DFT results

crystal	space group	case	method	remark	result
reaction Mo(N(CH3)2)3(NH3)* → Mo(HN(CH3)2)(N(CH3)2)2(NH2)* on Mo/N-terminated β-Mo2N(001)	-	-	rev-vdW-DF2	this method missed its lab check; only an estimate, as no saddle converged; further bonds break past the saddle	activation energy from the adsorbed reactant 1.09 eV
4H-SiC:S (P63mc, 1.56% of C sites, [S] = 7.6×10²⁰ cm⁻³)	-	periodic array of neutral dopants, site beside 4 Si (hexagonal), at the undoped r2SCAN lattice, site symmetry m, no spin-orbit coupling	HSE06 on r2SCAN geometries	not checked against measurements	calculated bandgap of the undoped material 3.136 eV
single Mn adatom on monolayer h-BN under 1.5% of biaxial tension	-	-	rev-vdW-DF2	the same calculation in r2SCAN+rVV10 missed its lab check on metal adatoms; a closer site of lower spin may have been missed	adatom adsorption energy, E_ads = E(slab+atom) − E(slab) − E(atom) -0.158 eV
β-Ga2O3	-	complex formed by a Sn-on-Ga substitution and a C-on-O substitution, charge +1, on the O site with 3 Ga at 1.84 to 1.94 Å and the Ga site with 6 O at 1.94 to 2.07 Å	r²SCAN	such values missed their lab check	initial-state O 1s core-level shift ΔEB with respect to the perfect crystal for the atom at 2.1 Å from the defect centre 2.63 eV; initial-state O 1s core-level shift (CLS) in binding energy vs. pristine bulk, mean over 2 atoms 2.3 Å from the defect centre 0.47 eV; initial-state O 1s core-level shift (CLS) in binding energy vs. pristine bulk, mean over 2 atoms 2.5 Å from the defect centre 0.68 eV; initial-state O 1s core-level shift ΔEB with respect to the perfect crystal for the atom at 3.0 Å from the defect centre 0.59 eV; initial-state O 1s core-level shift ΔEB with respect to the perfect crystal for the atom at 3.2 Å from the defect centre 0.58 eV; initial-state O 1s core-level shift (CLS) in binding energy vs. pristine bulk, mean over 2 atoms 3.7 Å from the defect centre 0.14 eV
clean Rh(111)	-	ordered monolayer of the carboxylic acid C7H6O2 (R-COOH → RCOO* + ½ H2, R = phenyl)	BEEF-vdW on rev-vdW-DF2 geometries	not checked against measurements; a small difference, which magnifies errors	reaction energy ΔEr per molecule inserted into the monolayer (from 3.22 to 4.02 molecules/nm², negative if downhill) -1.4 eV; reaction energy ΔEr per molecule inserted into the monolayer (from 4.02 to 4.60 molecules/nm², negative if downhill) 0.4 eV
wurtzite AlN	P63mc	Li on Al's site, charge -1, spin 1/2, about C3v symmetry, nucleus: Al with 4 N at 1.82 to 1.92 Å, 3.77 Å from the atom with the most spin, mean of 6 alike	DD-PBE0 on HSE06 geometries	-	²⁷Al CQ -6.95 MHz; net spin within the atom's Voronoi cell -0.001 electrons
amorphous phase of Y2Si2O7	-	reaction Si-O + NH3 → Si-NH2 + H-O of one molecule with one Si-O bond, at one 1.64 Å bond picked as typical, with the attacked Si bonded to 4 O, and the leaving O to 2 Si and 1 Y at angles of 101° and 121° to the bond	PBE0-D3(BJ) on r2SCAN+rVV10 geometries	barely checked against measurements; a learned potential made the glass; other bonds change too; probably about 0.2 eV too low, to judge by coupled cluster on molecules; the search is unsure in glasses with a metal; the highest of 2 saddles; includes a lasting rearrangement of the glass	energy of the activated complex relative to the free gas and the bare glass 2.19 eV
the reaction Zr(CH3O)(MeCp)* → Zr(CH3O)* + (MeCp)* on Al-terminated D023-ZrAl3(110)	-	-	optB88-vdW//rev-vdW-DF2	this method puts whole depositions too far uphill	reaction energy with each species adsorbed separately 1.40 eV